Computed values

| Compound | System | Functional | Remark | Δ(1/κ) at 300 K [m K/kW] |
|---|---|---|---|---|
| beta-trisilicon tetranitride | sulfur dopant on a nitrogen site, N site at Wyckoff 2c (3-fold axis), q = +1, without phonon–carrier scattering, defect density 1e20 cm⁻³, orientational average | r2SCAN + T-matrix and Boltzmann transport | this method missed its lab check on dopants that give free carriers; the defect's scattering is probably a little low; this method makes the pure crystal's conductivity far too high | 3.2 |